DFT results

r2SCAN meta-GGA predicts that Si at the Σ7 (321)[-111] symmetric tilt grain boundary in bcc W (one solute atom per 0.94 nm²) (remark: this method missed its lab check) has a min E_seg vs. substitutional solute in bulk W (E_seg < 0: segregation favored) of -1.31 eV.